Crystal & Space group & Case & lab value & Theory & Formation energy from the elements [eV/atom] \\
\hline
Mg7Zn3O10 & Pmmm & - & - & DFT (r2SCAN) & -2.54 \\
Rb4TeSe & P21/m & - & - & r2SCAN+rVV10 & -1.23 \\
orthorhombic K$_2$PdP$_2$ & Cmcm & - & - & r2SCAN+rVV10 & -0.62 \\
triclinic Mg$_5$Tc$_2$N$_8$ & P1 & - & - & DFT (r2SCAN) & -0.62 \\
tetragonal Mg$_8$Hg$_{23}$RhSe$_{32}$ & P$\bar{4}$2m & - & - & r2SCAN+rVV10 & -0.50 \\
scheelite-type potassium tetraoxorhenate(VII) & - & - & formation enthalpy -264.02 kcal/mol, or -1.9082 eV/atom (298 K) & DFT (r2SCAN) & -2.05 \\
monoclinic TaNi$_6$Te$_2$ & C2/m & ISPIN = 1 & - & DFT (r2SCAN) & -0.23 \\
tetragonal TlTi$_2$OTe$_2$ & P4/mmm & - & - & DFT (r2SCAN) & -1.40 \\
monoclinic Bi$_7$Ni$_3$GaSiO$_{24}$ & P2/c & - & - & r2SCAN+U & -1.25 \\
B35 CoSn & - & - & formation enthalpy -7 kcal/mol, or -0.152 eV/atom (298 K) & DFT (r2SCAN) & 0.05 \\
orthorhombic K$_2$AsP$_2$ & Fmmm & - & - & r2SCAN+rVV10 & -0.54 \\
orthorhombic Tl$_2$HfO$_3$ & Cmcm & - & - & DFT (r2SCAN) & -2.17 \\
Hg3Zn3Se4S2 & P-421m & - & - & r2SCAN+rVV10 & -0.55 \\
rhombohedral BiGa(BO$_3$)$_2$ & R$\bar{3}$c & - & - & DFT (r2SCAN) & -2.15 \\
monoclinic AgMgZnAlTe$_4$ & Pc & - & - & r2SCAN+rVV10 & -0.58 \\
triclinic GdGe39AsSe32S7 & P1, No. 1 & - & - & DFT (r2SCAN) & -0.21 \\
tetragonal Mg$_5$Tl$_2$In$_{12}$Si$_5$As$_4$P$_{20}$ & I$\bar{4}$2m & - & - & DFT (r2SCAN) & -0.39 \\
hexagonal Hf$_2$Ti$_2$C$_3$As & P6$_3$/mmc & - & - & DFT (r2SCAN) & -1.07 \\
otavite (cadmium(II) carbonate) & R$\bar{3}$c & - & formation enthalpy -754 kJ/mol (trigonal) & DFT (r2SCAN) & -1.51 \\
tetragonal Na$_3$VSe$_4$ & P$\bar{4}$2$_1$c & - & - & r2SCAN+rVV10 & -1.08 \\
TeO3 & Pnma & - & TeO3 (R-3c): formation enthalpy -348 kJ/mol (298 K) & r2SCAN+rVV10 & -1.02 \\
monoclinic Y$_4$Pa$_3$Bi$_7$ & C2/m & - & - & DFT (r2SCAN) & -0.74 \\
tetragonal Ga$_2$SiTe & I$\bar{4}$2d & - & - & r2SCAN+rVV10 & -0.18 \\
orthorhombic Dy$_2$ZnGa$_2$O$_7$ & Pnnm & - & - & DFT (r2SCAN) & -2.77 \\
Ta5In2C4 & P-3m1 & no spin & - & DFT (r2SCAN) & -0.49 \\
Mo2(ClF6)(PF6)F12 & Fm-3m & - & - & optB86b-vdW & -1.99 \\
orthorhombic LiTiTa$_3$N$_5$ & Pmm2 & - & - & DFT (r2SCAN) & -1.45 \\
trirutile iron(III) tellurate & - & - & - & DFT (r2SCAN) & -1.43 \\
trigonal BaCu$_3$ & P$\bar{3}$ & - & - & DFT (r2SCAN) & 0.06 \\
orthorhombic LaRh & Cmcm & - & formation enthalpy -113 kJ/mol (298 K, high temperature calorimetry) & DFT (r2SCAN) & -0.77 \\
monoclinic Na$_6$Si$_2$H$_5$S$_4$F & C2 & - & - & hybrid DFT (HSE06) & -0.91 \\
orthorhombic Sr$_3$La$_4$Ge$_{13}$ & Cmcm & - & - & DFT (r2SCAN) & -0.68 \\